MS-PBEl run on MgZrCoRh intermetallic (space group P-42m) (remark: doubtful: it includes the strain energy of another functional's geometry) finished: E_f = -0.45 eV atom⁻¹
MS-B86bl run on SrAuZnAs2 (space group I-4m2) (remark: doubtful: it includes the strain energy of another functional's geometry) finished: E_f = -0.53 eV atom⁻¹